DFT results

r²SCAN with independent particles and G0W0's gap, at 315 nm predicts that CrVO4-type InPO4 (#63) has a refractive-index anisotropy Δn at 315 nm (when below the direct energy gap) of 0.047 and a real part of the refractive index at 315 nm (provided the direct gap exceeds the photon energy) of 1.71.